{"compound": "rhombohedral Al2O3(01-12) covered by Lu(0001), lattice match 2", "method": "r²SCAN+rVV10", "remark": "this method failed a lab check: work of separation", "work of separation [J/m²]": 2.07}